crystal; symmetry; system; functional; result; experimental value
B1 sodium iodide; -; neutral iodine-site vacancy (VI), 32 atoms per supercell; DFT (PBEsol); "mean outward shift of the defect site's first shell of neighbours -0.072 Å; largest shift of a host atom 0.072 Å"; -
tetragonal ordered Cd0.5Hg0.5Te; P-4m2, No. 115; -; PBEsol+D3(BJ); calculated gap between filled and empty levels 0.000 eV; -
wurtzite gallium antimonide; P6_3mc, No. 186; (10-10) surface, t_film = 7.6 Å; DFT (PBE); "mean distance to the nearest neighbour 2.649 Å; distance between the film's outermost nuclei 5.671 Å; shortest distance between two atoms 2.614 Å"; -
AgCu2Al3; C2; (100) surface, 9.1 Å film; DFT (PBEsol); work function 4.48 eV; -
YBiI6; R3; sheet, 1 layer; PBE+D3(BJ); cleavage energy 0.20 J/m2; -
tetragonal ordered Hf0.5Ti0.5N; P4/mmm, No. 123; -; DFT (PBEsol); formation energy -1.92 eV/atom; -
WTe2; -; neutral W vacancy in a sheet, 36-atom cell, Te-rich; MACE-MPA-0 (machine-learned potential); formation energy 0.14 eV; -
TaNbW2; P2/m; neutral Ta vacancy, 32-atom cell; DFT (PBEsol); density of states within about 0.4 eV of the Fermi level 0.704 states/eV per atom; -
zincblende cadmium(II) sulfide; F-43m, No. 216; (110) surface, t_film = 8.3 Å; DFT (PBEsol); calculated band gap 1.67 eV; bulk CdS (sphalerite, F-43m): band gap 2.42 eV (298 K)
tetragonal HfO4V; P-42_1m, No. 113; -; MACE-MPA-0 (machine-learned potential); volume 11.5 Å³/atom; -
cubic Co8FeSe8; Fm-3m, No. 225; -; PET-OMat-S (machine-learned potential); "Poisson's ratio (Hill average) 0.314; longitudinal speed of sound in a polycrystal 4.617 km/s; transverse speed of sound in a polycrystal 2.404 km/s; elastic Debye temperature 316.6 K"; -
trigonal AlAsGa2P2; P3m1, No. 156; neutral aluminum antisite on the gallium site (AlGa) (next to 3 As and 1 P), 24 atoms per supercell, pure elements as reference; PET-OMAD-S+D3(BJ) (machine-learned potential); formation energy -0.17 eV; -